Calculated properties

crystal & case & functional & remark & result \\
\hline
(2×1)-reconstructed Si(100) surface with each dimer atom capped by a single H & band of the antisymmetric N-C stretch of CH3 bonded to N (mixed with the rock of CH3 bonded to N; 2 modes per cell) at the reacting site after the step Si-H* + HfCp(NMe2)3 → Si-Hf(C5H5)(NMe2)2* + HNMe2, 1.2 nm² surface cell & DFT (PBEsol) & not checked against measurements; the product may have lower forms & infrared intensity (per cell, field normal to the surface) 8.4 km/mol \\
bare Mo(110) & reaction MoO2Cl2 → MoOCl2* + O* at a full inhibitor layer of butanoic acid (bound by nPrCOOH → C4H7O* + O* + ½ H2; 3.9 per nm²), 1.54 nm² cell, gas at 10 Pa & transition-state theory on r2SCAN+rVV10 & not checked against measurements; a lower path may exist; from a constrained structure, not a true saddle; the inhibitors move aside, over an unknown barrier; the rate leaves out the wait in a deeper state, so may be far too fast; the top may be a constrained point on the way into the layer; with estimated vibrations & Arrhenius activation energy of the reaction from the adsorbed state (400 °C) 1.15 eV; log10 of the prefactor of the reaction from the adsorbed state in s⁻¹ (400 °C) 13.9; log10 of the rate constant of the reaction from the adsorbed state in s⁻¹ (400 °C) 5.3; log10 of the reverse rate constant in s⁻¹ (400 °C) -3.8; log10 of the reaction probability per collision (400 °C) -3.1 \\